First-principles data

HSE06@PBE run on MgSnO2 (P4mm) finished: computed smallest direct gap = 2.812 eV
PBE+U run on Ca2Mn2Ni5F18 (P-1) finished: largest spin moment on one atom = 4.670 μB
GFN1-xTB (tight binding) run on ordered InAs0.8Sb0.2 (I-4m2) finished: volume = 29.4 Å³/atom
MS2 run on BiGaSe2Te (P3m1) finished: computed band gap = 0.00 eV